Cl substituting for Ni at the Σ3 (111)[1-10] symmetric tilt grain boundary in fluorite NiSi2, one solute atom per 0.88 nm² | RPBE (remark: not checked against measurements; the solute relaxes over 1 Å off that site) | E$_{seg}$ at the most stable segregation site, relative to a substitutional site in bulk NiSi$_2$ (negative if bound) -2.58 eV